We ran harmonic transition-state theory on optB88-vdW//rev-vdW-DF2 on the reaction SiH3Cl* → SiH3* + Cl* on Si-terminated NiSi2(111) precovered with 7.8 CO per nm² (1.15 nm² cell) (remark: the same calculation in rev-vdW-DF2 missed its lab check on clean surfaces' barriers; the surface itself rearranges; the layer rearranges into a lower form than its reference; an adsorbed state may be short-lived; the layer has a lower arrangement that the search missed; counts from the reactant's rearranged layer; the top may be too high, as its layer is in a higher form than the reactant's; the layer is metastable) and found that its log10 k_fwd (s⁻¹) at 200 °C is -1.9, its log10 k_fwd (s⁻¹) at 300 °C is 0.5 and its log10 k_fwd (s⁻¹) at 400 °C is 2.1. When a C atom (in C7H9; bonded to H and 2 C; C-C 1.39 to 1.44 Å) of the adsorbed product of the step Ru(EtCp)2 → Ru(EtCp)* + EtCp* on (111) surface of iridium with 25% of its fcc hollows occupied by oxygen in a 2×2 superstructure (surface concentration Γ = 0.98 nm⁻²) is calculated with r2SCAN ΔSCF on r2SCAN+rVV10 geometries (remark: not checked against measurements; the product may have lower forms), the core-level C 1s binding-energy shift (relative to C bonded to H, 2 C and Ru in gaseous Ru(EtCp)2, the lower in binding energy of 2 such, after adding the adsorbate-free surface's work function) is -0.66 eV, the initial-state part of the C 1s shift (relative to C bonded to H, 2 C and Ru in gaseous Ru(EtCp)2, the lower in binding energy of 2 such, after adding the adsorbate-free surface's work function) is 2.31 eV and the final-state (screening) part of the C 1s shift (relative to C bonded to H, 2 C and Ru in gaseous Ru(EtCp)2, the lower in binding energy of 2 such, after adding the adsorbate-free surface's work function) is -2.97 eV. When Zn incorporated on the Al sublattice in rhombohedral perovskite LaAlO₃ (most favourable atomic arrangement for each defect charge) is calculated with HSEsol (remark: rough, as the host's stress is far from linear; not checked against measurements), the relaxation volume (charge state -1, electron reservoir at the VBM) is 8.9 Å³, the relaxation volume for q = -1, EF at the CBM is 10.7 Å³, the strain derivative of the defect formation energy, dE_f/dε, for biaxial tension in the (001) plane, q = -1, EF at the VBM is -197 meV/% and the ∂E_form/∂ε for [100] uniaxial loading with free lateral relaxation, tensile strain positive, charge -1, Fermi energy at the VBM is -36 meV/%. When Zn incorporated on the Ge sublattice in argutite (GeO₂) (spin magnetic moments of 1 and 0 μB in charge states -1 and -2, respectively) is calculated with DD-r2SCAN, the double acceptor level (-1/-2) above Ev is 1.46 eV and the double acceptor level (-1/-2) below Ec is 3.54 eV. We ran BEEF-vdW on rev-vdW-DF2 geometries on an ordered monolayer of the amine C18H39N (R-NH2 → RNH2*, R = octadecyl) on bare WC(0001), ending in W (5.47 molecules per nm², 2 per cell) (remark: this kind of calculation missed its lab check; such changes were mostly too negative) and found that its ΔΦ is -3.01 eV. When monoclinic P21/c Hf₀.₅Zr₀.₅O₂ with 3.12% anion-site N doping and 1.56% of O sites vacant for charge compensation (in-plane lattice fixed to the polar phase's (111) plane at 0% biaxial strain, most stable orientation of this phase, one Hf₁₆Zr₁₆O₆₁N₂ special quasirandom structure) is calculated with r2SCAN+rVV10 (remark: not checked against measurements; the monoclinic phase is strongly distorted), the calculated energy gap (counting any defect levels) is 3.78 eV. When the reaction O-BCl2* + H2O → O-BCl(OH)* + HCl (co-reactant's ligand exchange; following O-H* + BCl3 → O-BCl2* + HCl; the grafted B is bonded to one O of the surface) on hydroxylated α-Al2O3(0001), with 15.3 bridging OH per nm² (1.37 nm² cell) is calculated with transition-state theory on RPBE//r2SCAN+rVV10 (remark: r2SCAN+rVV10 missed its lab check on barriers; a lower path may exist), the log10 of the reaction rate per free site (s⁻¹) from the gas phase at 1 Torr and 100 °C is -4.5, the log10 of the reaction rate per free site (s⁻¹) from the gas phase at 1 Torr and 200 °C is -3.4, the log10 of the reaction rate per free site (s⁻¹) from the gas phase at 1 Torr and 300 °C is -2.6, the log10 of the reaction rate per free site (s⁻¹) from the gas phase at 1 Torr and 400 °C is -2.1, the log10 k for the surface reaction of the adsorbed reactant (k in s⁻¹, 100 °C) is 3.3 and the log10 k for the surface reaction of the adsorbed reactant (k in s⁻¹, 200 °C) is 5.0. When the ligand exchange Ir(hfac)(CO)₂ + AlCl₃ → IrCl(CO)₂ + Al(hfac)Cl₂ in the gas phase (hfac: hexafluoroacetylacetonate) is calculated with transition-state theory with Eckart tunneling on PW6B95-D3(BJ)//ωB97X-D3(BJ) (remark: not checked against measurements; overstated, as the saddle lies below the reactants), the base-10 logarithm of the limiting high-pressure rate constant k∞ in cm³ molecule⁻¹ s⁻¹ at 100 °C is -10.0, the base-10 logarithm of the limiting high-pressure rate constant k∞ in cm³ molecule⁻¹ s⁻¹ at 200 °C is -11.0, the base-10 logarithm of the limiting high-pressure rate constant k∞ in cm³ molecule⁻¹ s⁻¹ at 300 °C is -11.9 and the base-10 logarithm of the limiting high-pressure rate constant k∞ in cm³ molecule⁻¹ s⁻¹ at 400 °C is -12.5. We ran DD-PBE0 on HSE06 geometries on the Zr-O pair (Zr_Si–Oᵢ) in alpha-quartz SiO₂ (charge -1, spin 1/2, about C1 symmetry, nucleus: O with 1 Si at 1.79 Å, 1 O at 2.04 Å and 1 Zr at 2.06 Å, part of the defect and with the most spin) and found that its a_iso(¹⁷O) is -40.9 MHz, its A_dip(¹⁷O) (A∥ = A_iso + 2A_dip) is -103 MHz, its CQ(¹⁷O) is -9.34 MHz and its site spin magnetisation (Voronoi-cell integration) is 0.618 electrons. We ran harmonic transition-state theory on optB88-vdW//rev-vdW-DF2 on the reaction Si3H8* → SiH3SiHSiH3* + H* on Co/Si-terminated CoSi(100) precovered with 1.9 (Cp) per nm² (1.56 nm² cell) (remark: the same calculation in rev-vdW-DF2 missed its lab check on clean surfaces' barriers; an adsorbate has partly split; an adsorbed state may be short-lived; it may split as it lands) and found that its log10 k_fwd (s⁻¹) at 200 °C is 10.5, its log10 k_fwd (s⁻¹) at 300 °C is 11.0 and its log10 k_fwd (s⁻¹) at 400 °C is 11.4. We ran r2SCAN+rVV10 on a freestanding (010)-oriented antipolar Pbca HfO₂ thin film with a thickness of 6 cation layers (orientation given for a 10.0 × 5.2 × 5.0 Å bulk cell, each surface with 2 NH in place of 2 O per 50 Å²) (remark: not checked against measurements) and found that its average metal–nitrogen bond distance for surface N bonded to 4 cations is 2.17 Å, its average Bader charge on surface N atoms bonded to 4 cations is -1.72 e, its average M–NH₂ bond length for surface NH₂ coordinated to 2 cations is 2.24 Å, its Bader group charge averaged over surface NH₂ species with 2-fold cation coordination is -0.59 e, its average metal–oxygen bond distance for surface O bonded to 2 cations is 1.97 Å and its average Bader charge on surface O atoms bonded to 2 cations is -1.24 e. We ran HSE06+rVV10 on r2SCAN+rVV10 geometries on one Cs atom on free-standing monolayer h-BN with a six-atom hole (one ring) (remark: not checked against measurements; leaving the opening costs more) and found that its barrier to cross the sheet from its landing position is 0.21 eV. When H in place of one Ni atom 1.7 Å below the ferromagnetic Ni(100) surface (H sits at the side of the vacancy, whose formation is included) is calculated with r2SCAN+rVV10 on rescaled rev-vdW-DF2 geometries (remark: the same calculation in rev-vdW-DF2 missed its lab check on pure metals), the defect formation energy of substitutional H at Ni site, referenced to gaseous ½ H₂ and ferromagnetic elemental Ni is 0.67 eV and the segregation energy E_seg with respect to the same type of site at a depth of 5.2 Å (negative if this site is favoured) is -0.73 eV. We ran r2SCAN ΔSCF on r2SCAN+rVV10 geometries on a surface Ga atom (bonded to 4 O, and to Cl of the adsorbate; 0.3 Å below the adsorbate-free surface's top heavy atom) beside intact adsorbed MoO2Cl2 on bare β-Ga2O3(010) (coverage 0.73 per nm²) (remark: its lab check passed, but had no case like this; the surface is metastable, as it has a lower form; at best metastable, as a reacted form is lower) and found that its Ga 2p3/2 CLS relative to the substrate component is -0.02 eV, its Ga 2p3/2 CLS in the initial-state approximation, relative to the substrate peak is 0.06 eV and its final-state (screening) contribution to the Ga 2p3/2 binding energy shift from the substrate line is -0.08 eV. We ran DFT-r2SCAN on an O atom (bonded to 1 In, 2 Ga and 1 Zn; to 2 Ga and 1 Zn without the defect; 2.40 Å from the defect) at interstitial H (charge -1; as H on metal; nearest metals Ga at 1.7 Å, Zn at 1.8 Å, Zn at 2.3 Å, Ga at 2.4 Å and Ga at 3.5 Å) in amorphous In-Ga-Zn oxide (In:Ga:Zn = 1:1:2) (remark: such values missed their lab check; a learned potential made the glass; usually not the lowest form at this charge) and found that its C_Q(¹⁷O) is 1.92 MHz and its quadrupolar asymmetry parameter ηQ is 0.81. We ran HSE06 ΔSCF on r2SCAN+rVV10 geometries on an N atom (bonded to H, C and Si, and to Si of the surface; donating an H bond to N; N-C 1.51 Å, N-Si 2.17 Å, N-surface Si 1.74 Å) of intact adsorbed SiH2(NHtBu)2 on bare (0001) β-Si₃N₄ (surface concentration Γ = 0.67 nm⁻²) (remark: not checked against measurements; the surface is metastable, as it has a lower form; partly dissociated, with a bond stretched by over 18%; at best metastable, as a reacted form is lower) and found that its core-level N 1s binding-energy shift (relative to N bonded to H, C and Si in gaseous SiH2(NHtBu)2) is 0.33 eV. We ran DFT-HSE06 on the Al-Al pair (Al_B–Al_B) in h-BN (at the measured lattice, charge +1, spin 1/2, about C2 symmetry, nucleus: B with 3 N at 1.42 to 1.47 Å, 2.88 Å from the atom with the most spin, mean of 2 alike) (remark: in a test radical the isotropic part was over 25% off the all-electron value) and found that its isotropic hyperfine parameter a for ¹¹B is -4.20 MHz and its A_dip(¹¹B) (A∥ = A_iso + 2A_dip) is 0.65 MHz. We ran DD-r2SCAN on a F interstitial defect in wurtzite BeO (P6₃mc, #186) (lowest-energy state along the hop path) (remark: a rival form or path lies close; not checked against measurements) and found that its lowest principal value of the elastic dipole tensor for q = +1, EF = E_VBM (positive = expansive) is 11.0 eV, its P2 (principal elastic dipole components ordered P1 ≤ P2 ≤ P3, positive = expansive), q = +1, EF = E_VBM is 14.6 eV and its maximum eigenvalue of the elastic dipole tensor Pij for q = +1 and EF = E_VBM (positive = expansive) is 29.0 eV. When interfacial Mn in the Rh(111)/SiO₂(0001) coincidence interface (crystalline SiO₂, α-quartz structure, O-terminated) (A = 0.81 nm² per solute, coincidence lattice of 13:4 surface meshes, azimuthal rotation 13.9°, SiO₂ strained by -1.5% and -1.5%) is calculated with DFT-r2SCAN (remark: not checked against measurements; an idealized interface, with no sites tried inside the SiO2), the segregation energy at the most stable site, relative to a substitutional site in bulk Rh (negative = favorable segregation) is -1.67 eV. We ran DD-RSH-CAM on a substitutional Gd atom in Si (remark: not converged with the cell's size; a charge may not be stable; unreliable, as a larger cell changes the relaxation energy greatly; this method missed its lab check on levels) and found that its reorganisation energy λ for hole capture by a centre of charge -1 is 0.20 eV. When cyclo[C(CF₃)CHC(CF₃)OSiO]* → SiOC(CF₃)(CHC(CF₃)(O))* over the (111)-oriented Cu surface is calculated with rev-vdW-DF2 (remark: this method missed its lab check; only an estimate, as no saddle converged; the top lies below the separated reactants or products), the transition-state energy relative to the adsorbed reactant is 0.84 eV. When Ti-substituted α-Ga₂O₃ (R-3c, 1.56% Ti on the Ga site, 6.5×10²⁰ cm⁻³) (periodic neutral dopants, r2SCAN lattice of the undoped material, dopant site symmetry 1, SOC not included) is calculated with TASK on r2SCAN geometries (remark: not checked against measurements; another form is close in energy, and other methods may prefer it), the centroid of the lowest minority-spin Ti d-derived conduction-band level above the VBM is 6.11 eV, the Ed,min − EV for the lowest minority-spin Ti d level in the conduction band is 6.01 eV, the top of the lowest spin-minority Ti d-derived band in the CB, measured from the VBM is 6.20 eV, the occupation of the lowest Ti d level in the conduction band in the minority-spin channel is 0.0 % and the titanium share of the lowest minority-spin Ti d band in the conduction band is 80 %. We ran RPBE on rescaled r2SCAN geometries on a free-standing 1.3 nm thick (110) film of Al3Sc (Pm-3m) (9 atomic layers, both faces Al-terminated, with 4.2 Cl atoms/nm² adsorbed in an ordered layer on the top face) (remark: not checked against measurements) and found that its adsorption energy per Cl atom relative to ½ Cl₂ (negative = bound, no ZPE) is -2.33 eV. When an excess Si atom in non-crystalline TaB₂ (initially placed in the largest voids and relaxed, averaged over sites) is calculated with RPBE on r2SCAN geometries (remark: the same calculation in r2SCAN missed its lab check; a learned potential made the glass; a lower path may be missing; single hops understate the barrier to diffusion), the minimum migration energy for one hop is 1.33 eV and the E_sol(TS) of the lowest-barrier hop, ref. bulk Si is 2.34 eV.